DFT results

Formula	Case	Functional	Remark	Result
the aqueous cleavage of the Sc-O bond of ScCl2(H2O)-OSc(OH)2(H2O) (a cluster model of Sc2O3) by H2O2 (keeping its O-O bond)	3 further explicit waters, etchant at 1 mol/L, a path on which the metal first binds the new group	ωB97M-V/SMD//B3LYP-D4	this method missed its lab check; in ωB97M-V/SMD it lies below a neighboring minimum, so is no barrier from that side; includes the metal's uptake of water; the metal may hold too few waters; forms with a further bridge, which can be much lower, were left out	Gibbs energy of activation Δ‡G for TS1 measured from the isolated reactants (formation of the Sc-O bond, 25 °C) -81.5 kJ/mol; free energy of the hydrogen-transfer transition state TS2 with respect to the isolated reactants at 25 °C -107.8 kJ/mol
Si-N bond breaking by H2O, with assistance from H3PO4, in the water-solvated SiF3-NHBH2 cluster model of SiBN	extra explicit waters: 3, etchant: 1 M, mechanism: associative	PBE0-D3(BJ)/SMD//B3LYP-D4	this method missed its lab check; no saddle was found, so a constrained structure stands in for it	Gibbs energy of activation Δ‡G for TS1 measured from the isolated reactants (formation of the Si-O bond, 25 °C) 46.7 kJ/mol